First-principles data

wurtzite ZnO in P63mc, Pb on Zn's site, net spin 0 μB at charge +2 and 1 μB at charge +1 by DD-r²SCAN (remark: such values missed their lab check) => lattice relaxation energy in charge state +2, starting from the relaxed structure of charge state +1 0.96 eV, Huang–Rhys factor S for relaxation in charge state +2 from the geometry of charge state +1 19, effective phonon energy at charge +2, +2/+1 configuration coordinate 48 meV, lattice relaxation energy in charge state +1, starting from the relaxed structure of charge state +2 0.91 eV, Huang–Rhys factor S for relaxation in charge state +1 from the geometry of charge state +2 20, effective phonon energy at charge +1, +2/+1 configuration coordinate 42 meV
zinc-blende GaP in F-43m, interstitial H, net spin 0 μB at charge +1 and 1 μB at charge 0, in a metastable form at charge +1 by HISS (remark: one charge is never the lowest (negative U); such values missed their lab check) => lattice relaxation energy in charge state +1, starting from the relaxed structure of charge state 0 0.43 eV, Huang–Rhys factor S for relaxation in charge state +1 from the geometry of charge state 0 26, effective phonon energy at charge +1, +1/0 configuration coordinate 16 meV, lattice relaxation energy in charge state 0, starting from the relaxed structure of charge state +1 0.45 eV, Huang–Rhys factor S for relaxation in charge state 0 from the geometry of charge state +1 25, effective phonon energy at charge 0, +1/0 configuration coordinate 18 meV
zinc-blende SiGe in F-43m, vacancy of Ge next to a vacancy of Ge, an ordered alloy, net spin 0 μB at charge 0 and 1 μB at charge -1 by DD-r²SCAN (remark: the same atoms are lower as another defect; the spin is unsure; may be a broken-symmetry spin state; such values missed their lab check) => lattice relaxation energy in charge state 0, starting from the relaxed structure of charge state -1 0.16 eV, Huang–Rhys factor S for relaxation in charge state 0 from the geometry of charge state -1 9.6, effective phonon energy at charge 0, 0/-1 configuration coordinate 17 meV, lattice relaxation energy in charge state -1, starting from the relaxed structure of charge state 0 0.21 eV, Huang–Rhys factor S for relaxation in charge state -1 from the geometry of charge state 0 11, effective phonon energy at charge -1, 0/-1 configuration coordinate 19 meV
hexagonal La₂O₃ in P3̄m1, No. 164, Sb_La, net spin 1 μB at charge +1 and 0 μB at charge 0 by DD-r²SCAN (remark: one charge is never the lowest (negative U); such values missed their lab check) => lattice relaxation energy in charge state +1, starting from the relaxed structure of charge state 0 1.17 eV, Huang–Rhys factor S for relaxation in charge state +1 from the geometry of charge state 0 31, effective phonon energy at charge +1, +1/0 configuration coordinate 33 meV, lattice relaxation energy in charge state 0, starting from the relaxed structure of charge state +1 1.29 eV, Huang–Rhys factor S for relaxation in charge state 0 from the geometry of charge state +1 35, effective phonon energy at charge 0, +1/0 configuration coordinate 33 meV